Calculated properties

When TiCl4 adsorbed on a full inhibitor layer of acetic acid (bound by AcOH + OH* → C2H3O2* + H2O; 3.4 per nm²) on amorphous SiO2 with 4.1 OH per 100 Å² of surface (1.45 nm² cell, gas at 10 Pa) is calculated with transition-state theory on rev-vdW-DF2//r2SCAN+rVV10 (remark: not checked against measurements; one patch of a glass that a learned potential made; the slab has a lower form; with estimated vibrations), the log10 of the equilibrium fractional coverage by the intact molecule, ignoring reactions (250 °C) is -7.2.